{"formula": "MoMn₂Al", "sg": "Fm3̄m", "case": "(001) biaxial strain, ε = -1.5%", "xc": "LAK", "remark": "doubtful", "magnetic moment per atom [μB/atom]": 1.34}
{"formula": "Zn₃S₂Se", "sg": "I4̄m2", "case": "under biaxial strain of -1.5% in the (100) plane, other dimensions fixed", "xc": "DFT-HSE06", "calculated VBM–CBM gap [eV]": 3.04}
{"formula": "Ti₂MoTe₆", "sg": "C2/m", "xc": "vdW-DF-C09", "formation energy from the elements [eV per atom]": -0.50}
{"formula": "GaAsS4", "sg": "I-4", "case": "at 3 GPa", "xc": "MACE-MPA-0 (machine-learned potential)", "volume [Å^3/atom]": 22.1}
{"formula": "CaZn₄Si₃", "sg": "P4/mmm", "xc": "DFT-r2SCAN", "electronic density of states near the Fermi level (within about 0.2 eV) [states/eV per atom]": 0.184}
{"formula": "MoCu₃", "sg": "P6₃/mmc", "xc": "BEEF-vdW", "formation energy from the elements [eV per atom]": 0.36}
{"formula": "LuAlNb₂O₈", "sg": "Cm", "xc": "DFT-HSE06", "calculated minimum direct band gap [eV]": 5.038}
{"formula": "CaYIrRh₃", "sg": "R3m", "xc": "HSEsol", "calculated VBM–CBM gap [eV]": 0.00}
{"formula": "TaPt", "sg": "P4/mmm", "xc": "DFT-HSE06", "remark": "doubtful: it includes the strain energy of another functional's geometry", "formation energy from the elements [eV per atom]": -0.76}
{"formula": "MgCu₂SiSe₄", "sg": "Pmn2₁", "case": "sheared by +2.25% between the [010] and [100] axes", "xc": "vdW-DF3-opt1", "E_strained − E_unstrained [meV/atom]": 0.747, "τ [GPa]": 0.480}
{"formula": "MgCdC₂N₄", "sg": "R3̄m", "case": "1:1 superlattice", "xc": "vdW-DF", "compression modulus [GPa]": 87}
{"formula": "TaPd₂", "sg": "I4/mmm", "xc": "r²SCAN+D3(BJ)-ATM", "electronic density of states near the Fermi level (within about 0.2 eV) [states/eV per atom]": 0.442, "mean Fermi velocity ⟨vF⟩ [10⁵ m/s]": 4.531}
{"formula": "LiNO₂", "sg": "Amm2", "xc": "DFT-HSE06", "remark": "doubtful: it relaxed to a cell whose proportions differ from the given one's by over 8%", "volume [Å^3/atom]": 13.1}
{"formula": "Be₂CuGaS₄", "sg": "I4̄2m", "xc": "DFT-r2SCAN", "formation energy from the elements [eV per atom]": -0.96}
{"formula": "Cs2PoBr6", "sg": "Fm-3m", "xc": "DFT-PBEsol", "mean electronic dielectric constant ε∞": 4.051, "mean long-wavelength refractive index": 2.013, "optical anisotropy Δn (ne − no)": 0.000}
{"formula": "Ag₂WS₄", "sg": "I4̄2m", "xc": "DFT (LDA)", "remark": "without LO-TO splitting", "highest phonon wavenumber at q = 0 (without LO–TO splitting) [1/cm]": 450}